Relaxed structures from a DFT study of Re on Si's site at the 90° Shockley partial in Si (Fd-3m)

They can include metastable forms and reference structures, such as a clean host or a free molecule. Learned potentials proposed many of the starting structures, and made any amorphous part.

The defect in the dipole's cell (ReSi575, net moment 1 μB), relaxed in r2SCAN:
576
Lattice="18.8433 -18.9121 -0.0004 21.0148 18.9121 -0.0003 0 0 15.3992" pbc="T T T"
Si 16.461 -12.982 0.04
Si 23.083 -12.991 0.046
Si 18.676 -12.197 0.037
Si 25.256 -12.157 0.042
Si 11.934 -9.839 0.027
Si 18.643 -9.837 -0.001
Si 7.473 -6.65 0.048
Si 9.705 -5.783 0.045
Si 30.741 3.398 0.043
Si 30.727 5.81 0.032
Si 32.957 6.676 0.039
Si 26.262 9.044 0.009
Si 21.787 9.851 0
Si 28.495 9.863 0.028
Si 15.165 12.174 0.032
Si 21.751 12.212 0.035
Si 17.34 13 0.033
Si 23.966 12.999 0.046
Si 21.003 -16.151 0.095
Si 16.561 -15.342 0.075
Si 9.694 -3.367 0.067
Si 31.835 -2.931 0.076
Si 5.062 -2.747 0.104
Si 35.367 2.767 0.079
Si 8.647 2.896 0.13
Si 4.338 3.568 0.1
Si 17.24 15.351 0.08
Si 23.866 15.359 0.086
Si 19.416 16.162 0.085
Si 37.957 -0.39 0.154
Si 2.471 0.403 0.181
Si 35.712 0.411 0.189
Si 31.504 -0.641 0.35
Si 4.73 -0.391 0.255
Si 9.087 0.618 0.533
Si 29.336 -0.589 1.328
Si 11.359 0.628 1.427
Si 15.755 -0.394 1.698
Si 26.443 -3.563 1.832
Si 13.152 -3.469 1.826
Si 19.919 -3.536 1.844
Si 15.455 -2.738 1.826
Si 22.16 -2.733 1.847
Si 22.498 -0.391 1.809
Si 18.02 0.396 1.766
Si 24.805 0.384 1.803
Si 18.296 2.746 1.824
Si 11.777 2.909 1.788
Si 20.534 3.548 1.84
Si 13.992 3.596 1.809
Si 14.054 5.935 1.849
Si 15.3 -9.829 1.926
Si 21.95 -9.841 1.923
Si 28.52 -9.797 1.875
Si 17.532 -9.048 1.919
Si 24.147 -9.032 1.917
Si 30.731 -6.776 1.877
Si 17.567 -6.685 1.881
Si 24.173 -6.685 1.881
Si 19.801 -5.896 1.878
Si 26.379 -5.907 1.861
Si 13.088 -5.849 1.879
Si 28.641 -2.818 1.888
Si 25.013 2.735 1.851
Si 27.318 3.424 1.878
Si 27.363 5.829 1.904
Si 20.638 5.908 1.873
Si 29.605 6.64 1.949
Si 16.26 6.706 1.87
Si 22.872 6.696 1.885
Si 9.686 6.798 1.867
Si 16.28 9.05 1.908
Si 22.901 9.06 1.919
Si 11.901 9.816 1.875
Si 25.133 9.845 1.931
Si 18.476 9.855 1.917
Si 17.69 -16.14 2.012
Si 19.889 -15.348 2.013
Si 13.101 -13.003 1.968
Si 19.786 -12.992 1.969
Si 15.326 -12.199 1.959
Si 21.985 -12.196 1.965
Si 10.817 -9.017 1.953
Si 10.829 -6.614 1.957
Si 32.91 -5.971 1.965
Si 6.317 -5.884 1.979
Si 32.843 -3.64 2.036
Si 6.242 -3.511 2.017
Si 34.981 -2.761 2.011
Si 8.464 -2.647 2.028
Si 31.974 2.681 1.988
Si 5.436 2.769 2.035
Si 34.19 3.538 1.99
Si 7.566 3.659 2.042
Si 7.508 5.991 1.973
Si 29.612 9.042 1.951
Si 18.436 12.209 1.955
Si 25.106 12.217 1.964
Si 20.634 13.004 1.965
Si 20.527 15.361 2.007
Si 22.725 16.153 2.017
Si 1.399 -0.399 2.101
Si 34.664 -0.407 2.132
Si 39.002 0.41 2.09
Si 32.415 0.345 2.24
Si 5.8 0.421 2.205
Si 8.082 -0.31 2.392
Si 12.379 -0.302 3.422
Re 28.476 0.19 3.414
Si 14.676 0.407 3.597
Si 12.028 -2.643 3.743
Si 19.1 -0.398 3.695
Si 26.028 -0.414 3.695
Si 21.36 0.405 3.703
Si 15.003 2.75 3.724
Si 10.774 3.757 3.739
Si 18.639 -9.841 3.849
Si 25.224 -9.827 3.845
Si 27.42 -9.05 3.802
Si 14.177 -9.036 3.847
Si 20.855 -9.048 3.843
Si 14.204 -6.658 3.809
Si 20.89 -6.689 3.807
Si 27.418 -6.73 3.789
Si 29.634 -6.051 3.796
Si 16.458 -5.896 3.8
Si 23.106 -5.887 3.804
Si 29.641 -3.746 3.786
Si 16.559 -3.534 3.757
Si 23.224 -3.531 3.776
Si 18.822 -2.748 3.759
Si 25.447 -2.728 3.761
Si 28.503 2.553 3.804
Si 21.625 2.757 3.76
Si 17.226 3.54 3.75
Si 23.889 3.541 3.766
Si 17.327 5.897 3.789
Si 23.981 5.905 3.804
Si 10.78 6.062 3.779
Si 12.999 6.74 3.777
Si 19.543 6.699 3.801
Si 26.236 6.669 3.814
Si 13 9.06 3.798
Si 19.571 9.058 3.837
Si 26.261 9.053 3.849
Si 15.195 9.84 3.837
Si 21.787 9.85 3.847
Si 21.003 -16.152 3.945
Si 16.546 -15.349 3.928
Si 16.453 -12.988 3.891
Si 23.081 -12.993 3.896
Si 18.67 -12.202 3.888
Si 25.255 -12.161 3.891
Si 11.94 -9.831 3.877
Si 7.475 -6.652 3.898
Si 9.706 -5.783 3.895
Si 9.696 -3.367 3.917
Si 31.71 -2.763 3.906
Si 35.347 2.761 3.934
Si 30.764 3.439 3.888
Si 4.337 3.566 3.95
Si 30.741 5.836 3.878
Si 32.966 6.689 3.888
Si 28.497 9.862 3.878
Si 15.159 12.175 3.88
Si 21.751 12.211 3.883
Si 17.333 13.004 3.884
Si 23.967 12.998 3.894
Si 17.231 15.357 3.929
Si 23.866 15.359 3.935
Si 19.408 16.163 3.938
Si 5.062 -2.747 3.954
Si 30.974 -0.471 3.974
Si 37.924 -0.392 4.023
Si 2.471 0.402 4.033
Si 8.648 2.896 3.98
Si 4.731 -0.392 4.105
Si 35.659 0.401 4.068
Si 9.091 0.618 4.383
Si 11.363 0.629 5.276
Si 28.617 -0.697 5.504
Si 15.753 -0.393 5.547
Si 24.711 0.378 5.538
Si 22.438 -0.39 5.617
Si 18.018 0.396 5.612
Si 11.779 2.91 5.638
Si 28.518 -9.8 5.724
Si 30.731 -6.795 5.722
Si 17.561 -6.691 5.73
Si 24.155 -6.707 5.735
Si 26.361 -5.95 5.721
Si 19.794 -5.901 5.726
Si 13.088 -5.849 5.729
Si 26.415 -3.617 5.695
Si 13.153 -3.469 5.676
Si 19.905 -3.542 5.689
Si 15.455 -2.738 5.675
Si 22.14 -2.737 5.685
Si 18.294 2.745 5.671
Si 24.996 2.729 5.676
Si 20.531 3.548 5.684
Si 27.293 3.474 5.665
Si 13.994 3.596 5.657
Si 14.055 5.934 5.698
Si 20.636 5.908 5.721
Si 27.35 5.859 5.733
Si 16.261 6.705 5.718
Si 22.87 6.698 5.73
Si 9.686 6.796 5.716
Si 11.903 9.802 5.724
Si 13.083 -13.018 5.82
Si 19.782 -12.996 5.818
Si 15.312 -12.211 5.81
Si 21.98 -12.204 5.815
Si 21.943 -9.851 5.774
Si 15.293 -9.838 5.777
Si 17.525 -9.056 5.769
Si 10.817 -9.018 5.804
Si 24.139 -9.049 5.768
Si 10.829 -6.614 5.808
Si 6.317 -5.884 5.828
Si 32.887 -5.937 5.786
Si 32.802 -3.588 5.819
Si 28.658 -3.004 5.751
Si 34.951 -2.75 5.848
Si 31.928 2.667 5.84
Si 34.162 3.518 5.848
Si 7.507 5.989 5.822
Si 29.603 6.637 5.798
Si 16.279 9.05 5.755
Si 29.612 9.041 5.804
Si 22.9 9.062 5.767
Si 25.132 9.846 5.777
Si 18.476 9.855 5.765
Si 18.435 12.21 5.802
Si 25.106 12.218 5.812
Si 20.634 13.003 5.812
Si 17.687 -16.143 5.859
Si 19.885 -15.352 5.861
Si 6.243 -3.512 5.865
Si 8.465 -2.647 5.878
Si 1.398 -0.401 5.95
Si 34.449 -0.424 5.936
Si 39 0.409 5.936
Si 5.437 2.767 5.885
Si 7.567 3.658 5.892
Si 20.526 15.359 5.853
Si 22.724 16.151 5.865
Si 32.065 0.282 5.986
Si 5.803 0.421 6.054
Si 8.085 -0.31 6.241
Si 12.381 -0.302 7.272
Si 14.676 0.408 7.448
Si 19.094 -0.398 7.544
Si 25.625 -0.409 7.526
Si 21.353 0.407 7.549
Si 27.86 0.351 7.465
Si 27.42 -6.749 7.648
Si 16.454 -5.9 7.65
Si 16.556 -3.537 7.607
Si 23.186 -3.544 7.62
Si 25.403 -2.761 7.61
Si 18.819 -2.749 7.61
Si 12.028 -2.643 7.593
Si 28.37 2.677 7.615
Si 15.002 2.751 7.575
Si 21.619 2.758 7.606
Si 17.226 3.538 7.599
Si 23.883 3.541 7.603
Si 10.776 3.757 7.589
Si 17.328 5.895 7.637
Si 23.978 5.906 7.649
Si 10.781 6.062 7.629
Si 13.001 6.737 7.629
Si 19.543 6.698 7.649
Si 16.448 -12.993 7.739
Si 23.08 -12.997 7.746
Si 18.665 -12.207 7.736
Si 25.253 -12.167 7.742
Si 11.928 -9.846 7.727
Si 18.634 -9.847 7.699
Si 25.222 -9.835 7.698
Si 20.848 -9.056 7.693
Si 27.42 -9.065 7.656
Si 14.168 -9.046 7.697
Si 7.475 -6.651 7.748
Si 14.199 -6.664 7.659
Si 20.877 -6.698 7.658
Si 29.647 -6.104 7.658
Si 23.089 -5.899 7.654
Si 9.706 -5.783 7.745
Si 29.668 -3.812 7.682
Si 30.715 3.38 7.748
Si 30.711 5.799 7.737
Si 26.231 6.676 7.66
Si 32.944 6.666 7.741
Si 13.002 9.057 7.65
Si 19.571 9.058 7.684
Si 26.257 9.058 7.699
Si 15.191 9.852 7.675
Si 21.787 9.85 7.695
Si 28.495 9.863 7.728
Si 15.15 12.193 7.705
Si 21.751 12.211 7.731
Si 17.329 13.009 7.727
Si 23.967 12.998 7.742
Si 21.003 -16.154 7.793
Si 16.541 -15.355 7.775
Si 9.697 -3.367 7.767
Si 31.768 -2.876 7.803
Si 5.064 -2.748 7.802
Si 37.871 -0.397 7.831
Si 35.34 2.755 7.776
Si 8.649 2.896 7.83
Si 4.336 3.564 7.799
Si 17.219 15.363 7.767
Si 23.867 15.358 7.781
Si 19.399 16.164 7.776
Si 2.476 0.401 7.877
Si 35.574 0.386 7.851
Si 4.734 -0.393 7.953
Si 31.251 -0.6 8.119
Si 9.093 0.618 8.233
Si 11.365 0.629 9.128
Si 29.042 -0.645 9.169
Si 15.754 -0.393 9.399
Si 26.419 -3.604 9.536
Si 13.152 -3.469 9.526
Si 19.897 -3.543 9.543
Si 28.63 -2.921 9.538
Si 15.454 -2.739 9.526
Si 22.13 -2.739 9.543
Si 22.379 -0.387 9.497
Si 18.019 0.396 9.466
Si 24.617 0.416 9.472
Si 18.293 2.746 9.522
Si 24.964 2.758 9.54
Si 11.78 2.91 9.489
Si 20.531 3.549 9.536
Si 27.262 3.503 9.548
Si 13.995 3.597 9.51
Si 15.293 -9.837 9.626
Si 21.943 -9.85 9.623
Si 28.521 -9.806 9.578
Si 17.525 -9.055 9.619
Si 24.139 -9.046 9.617
Si 30.744 -6.812 9.59
Si 17.558 -6.692 9.581
Si 24.158 -6.704 9.582
Si 13.087 -5.85 9.579
Si 19.79 -5.902 9.578
Si 26.363 -5.94 9.565
Si 14.055 5.936 9.551
Si 20.636 5.908 9.571
Si 27.335 5.879 9.591
Si 16.261 6.706 9.563
Si 22.869 6.697 9.579
Si 9.687 6.791 9.568
Si 16.279 9.052 9.594
Si 22.899 9.062 9.616
Si 11.908 9.79 9.583
Si 25.13 9.849 9.628
Si 18.476 9.855 9.612
Si 18.434 12.21 9.645
Si 17.685 -16.144 9.704
Si 19.884 -15.353 9.708
Si 13.089 -13.013 9.669
Si 19.782 -12.997 9.667
Si 15.316 -12.208 9.659
Si 21.98 -12.204 9.664
Si 10.815 -9.019 9.654
Si 10.828 -6.615 9.658
Si 32.914 -5.979 9.652
Si 6.317 -5.883 9.678
Si 32.857 -3.646 9.71
Si 6.243 -3.512 9.715
Si 34.984 -2.757 9.713
Si 8.465 -2.647 9.727
Si 31.951 2.667 9.698
Si 5.437 2.767 9.734
Si 34.174 3.527 9.694
Si 7.567 3.656 9.742
Si 7.508 5.987 9.673
Si 29.595 6.637 9.653
Si 29.61 9.041 9.654
Si 25.105 12.22 9.662
Si 20.633 13.003 9.658
Si 20.524 15.36 9.694
Si 22.723 16.15 9.709
Si 1.384 -0.403 9.778
Si 34.589 -0.412 9.845
Si 38.978 0.404 9.751
Si 5.803 0.42 9.902
Si 32.303 0.318 9.98
Si 8.085 -0.31 10.091
Si 12.383 -0.302 11.124
Si 28.048 0.319 11.154
Si 25.757 -0.398 11.331
Si 14.681 0.407 11.302
Si 12.029 -2.643 11.444
Si 19.081 -0.398 11.41
Si 21.331 0.412 11.43
Si 28.402 2.664 11.448
Si 15.005 2.75 11.427
Si 10.775 3.755 11.44
Si 18.639 -9.84 11.548
Si 25.225 -9.83 11.546
Si 27.421 -9.056 11.504
Si 14.17 -9.044 11.547
Si 20.854 -9.049 11.543
Si 14.199 -6.663 11.51
Si 20.885 -6.69 11.507
Si 27.423 -6.736 11.493
Si 29.641 -6.058 11.494
Si 16.454 -5.899 11.501
Si 23.099 -5.888 11.502
Si 29.652 -3.754 11.479
Si 16.554 -3.537 11.459
Si 23.203 -3.532 11.469
Si 18.815 -2.749 11.465
Si 25.425 -2.742 11.451
Si 21.61 2.762 11.465
Si 17.228 3.541 11.452
Si 23.87 3.553 11.473
Si 17.328 5.9 11.488
Si 23.972 5.915 11.507
Si 10.781 6.06 11.482
Si 13 6.738 11.485
Si 19.545 6.697 11.502
Si 26.223 6.688 11.52
Si 13.003 9.058 11.513
Si 19.571 9.057 11.534
Si 15.202 9.827 11.529
Si 21.787 9.848 11.547
Si 21.002 -16.153 11.64
Si 16.555 -15.345 11.624
Si 16.457 -12.985 11.589
Si 23.081 -12.995 11.595
Si 18.672 -12.2 11.586
Si 25.254 -12.163 11.591
Si 11.931 -9.842 11.577
Si 7.474 -6.649 11.598
Si 9.706 -5.782 11.595
Si 9.696 -3.367 11.617
Si 31.782 -2.892 11.649
Si 35.358 2.765 11.628
Si 30.732 3.39 11.595
Si 4.336 3.565 11.647
Si 30.72 5.806 11.585
Si 32.951 6.671 11.59
Si 26.254 9.065 11.553
Si 28.494 9.865 11.579
Si 15.174 12.157 11.564
Si 21.75 12.21 11.58
Si 17.343 12.999 11.58
Si 23.966 12.996 11.593
Si 17.248 15.352 11.623
Si 23.864 15.357 11.631
Si 19.421 16.162 11.63
Si 5.061 -2.748 11.65
Si 37.946 -0.392 11.697
Si 2.463 0.4 11.715
Si 35.696 0.409 11.73
Si 8.648 2.895 11.68
Si 4.725 -0.393 11.796
Si 31.331 -0.609 11.993
Si 9.091 0.617 12.084
Si 29.093 -0.61 12.992
Si 11.362 0.627 12.977
Si 15.756 -0.394 13.257
Si 22.441 -0.385 13.336
Si 18.021 0.397 13.332
Si 24.711 0.404 13.295
Si 11.779 2.909 13.339
Si 28.52 -9.799 13.427
Si 30.731 -6.769 13.438
Si 17.564 -6.687 13.431
Si 24.168 -6.692 13.43
Si 19.797 -5.897 13.427
Si 26.373 -5.92 13.411
Si 13.088 -5.849 13.43
Si 26.445 -3.581 13.38
Si 13.153 -3.469 13.378
Si 19.908 -3.538 13.392
Si 28.659 -2.884 13.378
Si 15.455 -2.738 13.379
Si 22.145 -2.733 13.391
Si 18.293 2.747 13.377
Si 24.986 2.752 13.386
Si 20.532 3.548 13.397
Si 27.282 3.491 13.383
Si 13.995 3.594 13.36
Si 14.057 5.932 13.402
Si 20.636 5.908 13.427
Si 27.343 5.869 13.433
Si 16.262 6.705 13.419
Si 22.87 6.697 13.441
Si 9.686 6.796 13.418
Si 11.899 9.821 13.433
Si 13.098 -13.005 13.518
Si 19.787 -12.992 13.517
Si 15.324 -12.202 13.509
Si 21.985 -12.197 13.514
Si 15.298 -9.832 13.476
Si 21.949 -9.843 13.473
Si 10.816 -9.018 13.503
Si 17.53 -9.05 13.469
Si 24.145 -9.037 13.466
Si 10.829 -6.614 13.508
Si 32.926 -6.003 13.494
Si 6.315 -5.883 13.528
Si 32.883 -3.682 13.539
Si 31.969 2.677 13.546
Si 34.189 3.536 13.544
Si 7.507 5.99 13.523
Si 29.6 6.639 13.5
Si 16.282 9.049 13.456
Si 29.611 9.042 13.503
Si 22.899 9.061 13.471
Si 25.132 9.843 13.487
Si 18.479 9.852 13.465
Si 18.44 12.206 13.502
Si 25.104 12.216 13.517
Si 20.637 13.002 13.512
Si 17.696 -16.139 13.556
Si 19.892 -15.348 13.559
Si 6.24 -3.511 13.565
Si 34.999 -2.762 13.554
Si 8.463 -2.647 13.577
Si 1.408 -0.4 13.641
Si 39.018 0.413 13.621
Si 5.434 2.768 13.584
Si 7.565 3.658 13.592
Si 20.531 15.358 13.553
Si 22.728 16.151 13.564
Si 34.661 -0.407 13.677
Si 5.794 0.42 13.75
Si 32.404 0.339 13.798
Si 8.078 -0.31 13.939
Si 12.377 -0.303 14.973
Si 28.092 0.346 14.995
Si 25.804 -0.389 15.203
Si 14.672 0.406 15.151
Si 27.428 -6.723 15.341
Si 29.659 -3.688 15.35
Si 16.562 -3.534 15.309
Si 23.217 -3.524 15.318
Si 18.827 -2.747 15.315
Si 25.44 -2.729 15.296
Si 12.026 -2.644 15.293
Si 19.12 -0.398 15.261
Si 21.394 0.402 15.283
Si 15.002 2.749 15.277
Si 28.413 2.68 15.3
Si 21.631 2.756 15.317
Si 17.225 3.541 15.304
Si 23.896 3.533 15.33
Si 10.774 3.757 15.289
Si 17.327 5.898 15.341
Si 10.78 6.062 15.33
Si 12.999 6.742 15.329
Si 25.228 -9.822 15.396
Si 14.174 -9.04 15.397
Si 20.858 -9.045 15.393
Si 27.425 -9.045 15.353
Si 14.203 -6.66 15.359
Si 20.891 -6.686 15.356
Si 29.634 -6.01 15.355
Si 16.459 -5.897 15.351
Si 23.106 -5.881 15.351
Si 23.984 5.899 15.36
Si 19.542 6.7 15.353
Si 26.241 6.655 15.38
Si 13.001 9.063 15.353
Si 19.572 9.058 15.388
Si 15.198 9.839 15.387
